First-principles data

crystal, case, method, remark, result
oxygen interstitial (O_i) in the vicinity of the Si(001)–SiO2 interface (structural model 3), "2.4 Å into the amorphous SiO2 from interface 1, bonded to 2 Si at charge 0, bonded to 2 Si at charge -2", r²SCAN, one site in one model; the defect moves or rebonds away from this site; its depth differs with its charge; the same calculation in HSE06 missed its lab check, "effective electron correlation energy, U_eff, of the defect in charge state -1 0.70 eV"
interstitial O near the interface of amorphous HfO2 on amorphous In3GaZn2O8, "4.3 Å into the amorphous In3GaZn2O8 from interface 2, bonded to 2 In + 2 Zn at charge +2, bonded to 3 In + 1 Zn at charge -2", HSE06, one site in one model; the defect moves or rebonds away from this site; its depth differs with its charge; this method missed its lab check, "effective electron correlation energy, U_eff, of the defect in charge state +1 0.66 eV"